## chalcopyrite cadmium germanium diphosphide(101) surface, top layer a half layer of P, then Cd, from the bulk band edges
r²SCAN results
electron affinity (EA): 3.60 eV
measured: CdGeP2 (chalcopyrite, I-42d): electron affinity = 3.98 eV

## AgMg2InSe4(001) surface in Cm, top layer Ag, then Se, from the bulk band edges
HSE results
electron affinity (EA): 3.90 eV

## rhombohedral antimony(III) selenide(01-111) surface, top layer Se (out of SbSe), then Sb (out of SbSe) and Se, from the bulk band edges
HSE results
electron affinity (EA): 4.41 eV
measured: Sb2Se3 (Pnma): electron affinity = 4.15 eV

## Cu2ZnSiTe2Se2(001) surface in C2, top layer a half layer of Zn, then Te, from the bulk band edges
HSE results
electron affinity (EA): 4.08 eV

## Sr3AlO4F(101) surface in I4/mcm, top layer a half layer of O2F, then Sr, O, SrAl, O, Sr, O2F and Sr, from the bulk band edges
r²SCAN results
electron affinity (EA): 0.21 eV

## CaSn2N2 in R-3m, (0001) surface, ending in Sn over N, from the bulk band edges
r2SCAN+rVV10 results
electron affinity (EA): 4.01 eV

## BaPr2MnS5(001) surface in I4/mcm, top layer a half layer of S, then Pr2S, from the bulk band edges
HSE results
remark: 4f levels left out
electron affinity (EA): 4.50 eV

## LuCu2O4(11-1) surface in C2/c, top layer O, then LuO, from the bulk band edges
HSE results
electron affinity (EA): 4.68 eV

## Ag2GaAlSe4(101) surface in I-4, top layer Ag, then Se, Ag, Se and Al, from the bulk band edges
r2SCAN+rVV10 results
electron affinity (EA): 4.36 eV

## CaBiVO5 in Pbca, (001) surface, ending in O over O, from the bulk band edges
r²SCAN results
electron affinity (EA): 3.52 eV

## Cu2CdSiTe2Se2 in Fmm2, (113) surface, ending in Cu over Se, from the bulk band edges
r2SCAN+rVV10 results
electron affinity (EA): 4.44 eV

## cubic argentous oxide(221) surface in Pn-3m, top layer a half layer of Ag, then O, from the bulk band edges
r²SCAN results
electron affinity (EA): 4.96 eV